First-principles data

r²SCAN+rVV10 predicts that Cd₃PCl₃ (Pnma) has an energy separation between the two highest valence bands of 0.01 eV.